Simulation summary

With PBEsol, we obtain for Nb$_{5}$Al$_{2}$C$_{3}$ (space group R$\bar{3}$m) a calculated band gap of 0.0 eV.

Calculations on Na$_{4}$H$_{3}$F (space group Pm$\bar{3}$m) (ε_[110] = -0.5%, uniaxial) with HSE06@PBE yield a calculated band gap of 4.9 eV.